{"compound": "amorphous ZrO2 on amorphous Al2O3", "system": "O vacancy (charge +2; 0.1 Å into the amorphous Al2O3 from the interface; nearest its centre are O at 0.3 Å, Al at 1.8 Å and Zr at 2.2 Å) in a stack", "method": "PBEsol on HSE06 geometries", "remark": "atoms' shifts narrowly missed their lab check; one small model of the interface; includes a wider rearrangement of the stack; atoms move off their sites; the defect has rebonded away from its first site", "defect-induced O 1s core-level binding energy shift (initial-state approximation, single atom at 2.9 Å from the defect centre, 2nd highest in value of 3 groups there) [eV]": 0.45, "initial-state ΔBE(O 1s) due to the defect (single atom, highest ΔBE of 3 site types 2.9 Å from defect center) [eV]": 0.66, "defect-induced O 1s XPS binding energy shift in the initial-state approximation for an atom located 3.1 Å from the center of the defect, ranked 3rd of the 3 types there in descending order of value [eV]": 0.21, "defect-induced O 1s core-level binding energy shift (initial-state approximation, single atom at 3.1 Å from the defect centre, 2nd highest in value of 3 groups there) [eV]": 0.46, "initial-state ΔBE(O 1s) due to the defect (single atom, highest ΔBE of 3 site types 3.1 Å from defect center) [eV]": 0.56, "initial-state contribution to the defect-induced O 1s binding-energy shift of an atom 3.3 Å from the defect's center [eV]": 0.28}
{"compound": "SiO2 on (1-100) 4H-SiC", "system": "interstitial H (charge +1; 1.3 Å into the amorphous SiO2 from the interface; nearest its centre are H at 0.0 Å, O at 1.0 Å and O at 1.5 Å) in a stack", "method": "PBEsol on HSE06 geometries", "remark": "atoms' shifts narrowly missed their lab check; one small model of the interface", "initial-state contribution to the defect-induced O 1s binding-energy shift of an atom 1.0 Å from the defect's center [eV]": 2.56, "initial-state contribution to the defect-induced O 1s binding-energy shift of an atom 1.5 Å from the defect's center [eV]": 1.66, "initial-state contribution to the defect-induced Si 2p binding-energy shift of an atom 2.3 Å from the defect's center [eV]": 1.06, "initial-state contribution to the defect-induced Si 2p binding-energy shift of an atom 2.5 Å from the defect's center [eV]": 1.03, "initial-state contribution to the defect-induced Si 2p binding-energy shift of an atom 2.6 Å from the defect's center [eV]": 0.91, "initial-state contribution to the defect-induced O 1s binding-energy shift of an atom 2.6 Å from the defect's center [eV]": 0.82}
{"compound": "monoclinic HfO2(001) on amorphous SiO2", "system": "regular Si atom (as a self-trapping site) (charge +2; 0.6 Å into the amorphous SiO2 from the interface; nearest its centre are Si at 0.0 Å, O at 1.6 Å and O at 1.6 Å) in a stack", "method": "PBEsol on HSE06 geometries", "remark": "atoms' shifts narrowly missed their lab check; one small model of the interface", "initial-state contribution to the defect-induced O 1s binding-energy shift of an atom 2.8 Å from the defect's center [eV]": 1.05, "initial-state contribution to the defect-induced Si 2p binding-energy shift of an atom 2.9 Å from the defect's center [eV]": 0.60, "initial-state contribution to the defect-induced Hf 4f binding-energy shift of an atom 3.0 Å from the defect's center [eV]": 0.59, "initial-state contribution to the defect-induced O 1s binding-energy shift of an atom 3.2 Å from the defect's center [eV]": 0.39, "initial-state contribution to the defect-induced Hf 4f binding-energy shift of an atom 3.2 Å from the defect's center [eV]": 0.80, "initial-state contribution to the defect-induced Hf 4f binding-energy shift of an atom 3.3 Å from the defect's center [eV]": 0.48}
{"compound": "amorphous InGaZn4O7 capped with amorphous Al2O3", "system": "interstitial O (charge 0; 0.3 Å into the amorphous Al2O3 from the interface; nearest its centre are O at 0.0 Å, O at 1.5 Å and Al at 1.8 Å) in a stack", "method": "PBEsol on HSE06 geometries", "remark": "atoms' shifts narrowly missed their lab check; one small model of the interface", "defect-induced O 1s BE shift without final-state effects (one atom 3.1 Å from the defect center, higher signed value of the 2 site types there) [eV]": 0.05, "initial-state contribution to the defect-induced In 3d binding-energy shift of an atom 3.1 Å from the defect's center [eV]": 0.13, "initial-state contribution to the defect-induced Al 2p binding-energy shift of an atom 3.1 Å from the defect's center [eV]": -0.07}
{"compound": "Si(001)/SiO2/Hf0.5Zr0.5O2 stack", "system": "interstitial H (charge -1; 4.7 Å into the amorphous Hf0.5Zr0.5O2 from the SiO2/Hf0.5Zr0.5O2 interface nearest the channel's lower face; nearest its centre are H at 0.0 Å, Zr at 2.0 Å and Zr at 2.1 Å) in a stack", "method": "PBEsol on HSE06 geometries", "remark": "atoms' shifts narrowly missed their lab check; one small model of the interface", "initial-state contribution to the defect-induced O 1s binding-energy shift of an atom 3.5 Å from the defect's center [eV]": -0.15, "initial-state contribution to the defect-induced O 1s binding-energy shift of an atom 3.7 Å from the defect's center [eV]": -0.21}
{"compound": "1L WS2 covered by amorphous HfO2", "system": "O vacancy (charge +2; 6.2 Å into the amorphous HfO2 from the interface; nearest its centre are O at 2.3 Å, O at 2.3 Å and O at 2.4 Å) in a stack", "method": "PBEsol on HSE06+D3(BJ) geometries", "remark": "atoms' shifts narrowly missed their lab check; one small model of the interface; includes a wider rearrangement of the stack", "defect-induced O 1s BE shift without final-state effects (one atom 3.5 Å from the defect center, higher signed value of the 2 site types there) [eV]": 0.81, "defect-induced initial-state O 1s binding-energy shift averaged over 2 atoms 3.6 Å from the defect center [eV]": 0.37, "initial-state contribution to the defect-induced Hf 4f binding-energy shift of an atom 3.6 Å from the defect's center [eV]": 0.09, "initial-state contribution to the defect-induced Hf 4f binding-energy shift of an atom 3.8 Å from the defect's center [eV]": 0.60}
{"compound": "amorphous InGaZnO4 capped with amorphous Al2O3", "system": "O vacancy (charge +2; 4.3 Å into the amorphous Al2O3 from the interface; nearest its centre are Al at 2.0 Å, O at 2.0 Å and Al at 2.1 Å) in a stack", "method": "PBEsol on HSE06 geometries", "remark": "atoms' shifts narrowly missed their lab check; one small model of the interface; includes a wider rearrangement of the stack", "defect-induced O 1s BE shift without final-state effects (one atom 3.2 Å from the defect center, higher signed value of the 2 site types there) [eV]": 0.69, "initial-state Al 2p core-level shift (CLS) in binding energy due to the defect for a single atom at 3.3 Å from its centre (lower in value of 2 inequivalent sites there) [eV]": 0.65, "defect-induced Al 2p BE shift without final-state effects (one atom 3.3 Å from the defect center, higher signed value of the 2 site types there) [eV]": 0.81, "initial-state contribution to the defect-induced O 1s binding-energy shift of an atom 3.4 Å from the defect's center [eV]": 0.83}
{"compound": "amorphous InGa3Zn2O8 capped with amorphous HfO2", "system": "O vacancy with added 2 F (charge 0; 1.4 Å into the amorphous HfO2 from the interface; nearest its centre are F at 0.8 Å, F at 1.6 Å and Hf at 1.9 Å) in a stack", "method": "PBEsol on HSE06 geometries", "remark": "atoms' shifts narrowly missed their lab check; one small model of the interface; includes a wider rearrangement of the stack", "initial-state contribution to the defect-induced O 1s binding-energy shift of an atom 3.6 Å from the defect's center [eV]": 0.15, "initial-state contribution to the defect-induced O 1s binding-energy shift of an atom 3.9 Å from the defect's center [eV]": -0.02, "initial-state contribution to the defect-induced O 1s binding-energy shift of an atom 4.0 Å from the defect's center [eV]": -0.06, "initial-state contribution to the defect-induced Ga 2p binding-energy shift of an atom 4.3 Å from the defect's center [eV]": 0.00, "initial-state contribution to the defect-induced O 1s binding-energy shift of an atom 4.4 Å from the defect's center [eV]": -0.03, "initial-state contribution to the defect-induced O 1s binding-energy shift of an atom 4.6 Å from the defect's center [eV]": -0.05}